crystal & symmetry & system & method & remark & result \\
\hline
Rh2ZnGe & P4/mmm & (110) surface, 8.5 Å film & HSEsol & - & electron work function 4.84 eV \\
Ag3AuBi4Sr4 & P-43m & - & HSE06 & - & E_f -0.67 eV atom⁻¹ \\
Fe2MnNi2 & R-3m & - & r²SCAN & - & lattice parameter a 4.107 Å; cell parameter along the c axis 12.20 Å \\
copper germanium sulphide (Cu2GeS3) & Imm2 & (010) facet, t_film = 22.1 Å & r²SCAN & - & IP 4.80 eV \\
Fe3SiZr2(10-10) & P63/mmc & t_film = 4.3 Å & r²SCAN+rVV10 & - & electronic DOS in a window of about ±0.2 eV centered on the Fermi energy 0.983 states/eV per atom; spin polarisation near the Fermi level -22.81 %; largest atomic spin magnetic moment 2.757 Bohr magnetons \\
ZrNi3Ge2 & P63/mmc & - & LDA & - & electronic DOS in a window of about ±0.4 eV centered on the Fermi energy 0.644 states/eV per atom \\
CuSbYb(11-20) & P63mc & t_film = 4.5 Å & HSE06 & doubtful: this k-mesh is coarse for a metal; 4f levels left out & CBM depth below vacuum 2.90 eV \\
magnesium carbodiimide (MgCN2) & R-3m & substitutional Pt impurity at the Mg site, on 1 of 16 sublattice sites & HSE06 & - & ΔE_sub 5.10 eV \\
Rb2LiRhH6 & P-3m1 & - & PBEsol & - & B_0 17 GPa \\
RaCa2As2 & P-3m1 & (10-11) surface, 11.2 Å film & r²SCAN & - & IP 3.26 eV \\
IrMn3(111) & Pm-3m & t_film = 6.2 Å & HSE06 & doubtful: it includes the strain energy of another functional's geometry & surface energy σ 1.51 J/m² \\
Cr2V(001) & I4/mmm & t_film = 17.2 Å & LDA & doubtful: it includes the strain energy of another functional's geometry & surface energy σ 4.26 J/m² \\
AuKS3(001) & C2/c & t_film = 13.8 Å & HSE06 & - & surface energy σ 0.06 J/m² \\
Ag2PtSr5 & P-1 & substitutional Co impurity at the Pt site, on 1 of 4 sublattice sites & PBEsol & - & electronic DOS in a window of about ±0.4 eV centered on the Fermi energy 0.695 states/eV per atom \\
I4InK2Na & P2/m & - & HSE06 & - & E_f -1.34 eV atom⁻¹ \\
N3WY(100) & Ama2 & t_film = 7.5 Å & LDA & - & CBM depth below vacuum 2.56 eV \\
C2GeHf4Zn & P-6m2 & substitutional Ta impurity at the Hf site (site 2 of 2), on 1 of 16 sublattice sites & HSE12s & - & electronic DOS in a window of about ±0.4 eV centered on the Fermi energy 0.299 states/eV per atom \\
barium fluosilicate (BaSiF6) & Fm-3m & (110) facet, t_film = 6.0 Å & PBEsol & - & surface energy σ 0.44 J/m² \\
Cd3Hg3S4Se2 & P1 & - & sX-LDA & - & calculated E_gap 0.66 eV \\
AlMo2Ti(110) & F-43m & t_film = 11.0 Å & r²SCAN+rVV10 & - & electron work function 4.62 eV \\
A15 triniobium germanide & - & substitutional Sn impurity at the Nb site, on 1 of 24 sublattice sites & SevenNet-0 (machine-learned potential) & - & ΔE_sub 0.89 eV \\
MoPd3Pt3 & - & (0001)-oriented film, ~9 Å thick, indexed on the ordered crystal's axes, outermost Pd replaced by Cu & HSE06 & - & calculated E_gap 0.00 eV \\
Mg2Pd3Sb(11-20) & P-3m1 & t_film = 9.1 Å & HSEsol+SOC & - & electronic DOS in a window of about ±0.2 eV centered on the Fermi energy 0.282 states/eV per atom \\
NbZn3Zr4 & P4/mmm & substitutional Na impurity at the Zr site (next to 4 Nb, 4 Zn and 6 Zr), 6.25% Na substitution & r²SCAN & doubtful: this method may have relaxed the cell to another structure than the given one & electronic DOS in a window of about ±0.4 eV centered on the Fermi energy 0.780 states/eV per atom \\